Computed values

## NaTlFeCl5 (C2/c)
r2SCAN+U+rVV10 shifted to the HSE06 gap results
calculated blueshift of the absorption onset from the bandgap: 0.02 eV
photon energy hν at the 10 per micron onset of direct absorption: 2.82 eV
linear absorption coefficient (direct transitions, 589 nm): 0.00 per μm
photovoltaic efficiency limit of a 0.5 μm film from direct optical transitions: 8.4 %

## In2BiLaSe4 (P2/m)
r2SCAN+rVV10 shifted to the HSE06 gap results
calculated blueshift of the absorption onset from the bandgap: 0.76 eV
photon energy hν at the 10 per micron onset of direct absorption: 1.62 eV
linear absorption coefficient (direct transitions, 589 nm): 35 per μm
photovoltaic efficiency limit of a 0.5 μm film from direct optical transitions: 2.3 %